Simulation summary

Fe₃Co₄Ga (Im3̄m), double counting: fixed, bands: r2scan, kelvin: 600 by r²SCAN+DMFT at 600 K with a fixed double counting -> magnetic ions' share of the states at the poorer edge of the gap by DMFT, taken as 0 if there is no gap or a wide band sets it 0.00 %, mean lasting moment of the Fe atoms by DMFT 2.46 μB
Ca₂MnNbO₆ (P1) by DFT (r2SCAN) (remark: not an altermagnet) -> spin polarisation of a current along its best direction 0.00 %, largest altermagnetic splitting 0.00 eV, mean altermagnetic splitting 0.000 eV
MgCoGe (Pnma) by DFT (r2SCAN) -> theoretical band gap 0.0 eV
Zn2TiWN4 (P63/mmc) by DFT (r2SCAN) -> volume 11 Å³/atom
AlVO₃ (R3c) by classical Monte Carlo in a field (on HSE06's couplings and r²SCAN+U's moments) -> peak entropy change in 5 T per volume 66 mJ/(cm³ K), peak entropy change in 5 T 14.7 J/(kg K)
NiHf2GeTe5 (R3m) by r²SCAN+rVV10 -> formation energy -0.7 eV/atom
MnF₂ (Fd3̄m) by r²SCAN+U -> largest atomic moment 4.08 μB, magnetisation 0.00 T, lead of parallel spins over the best other order -29.6 meV per magnetic atom [expt.: MnF2 (rutile, P42/mnm): ordered moment 5 μB (for Mn)]
Cu3SnO5 (P1) by HSE06+D3 -> largest atomic moment 0.72 μB, magnetisation 0.00 T, lead of parallel spins over the best other order -38 meV per magnetic atom
allabogdanite (Fe2P) (Pnma) by DFT (r2SCAN) -> density 7.12 g/cm³, energy above competing phases 7 meV/atom, cohesive energy 4.56 eV/atom, states at Fermi level 0.23 per eV per atom [expt.: density 6.86 g/cm³ (allabogdanite)]
SrLaCuN2 (P4/nmm) by DFT (r2SCAN) -> formation energy -0.9 eV/atom
Ti₃VMn₂C (F4̄3m) by DFT (r2SCAN) -> volume 14 Å³/atom
HBO₂ (P2₁2₁2₁) by hybrid DFT (HSE06) -> theoretical band gap 9.0 eV
Au₄PCl (P3) by r²SCAN+rVV10 -> density 11.51 g/cm³, energy above competing phases 80 meV/atom, cohesive energy 3.49 eV/atom, states at Fermi level 0.21 per eV per atom
LuCoC (P4/mmm) by DFT (r2SCAN) -> magnetic moment 0.0 μB/atom
Sn2Si (P63/mcm) by DFT (r2SCAN) -> density 4.98 g/cm³, energy above competing phases 90 meV/atom, cohesive energy 3.64 eV/atom
YMn₃Ni₂ (P6/mmm) by DFT (r2SCAN) -> volume 16 Å³/atom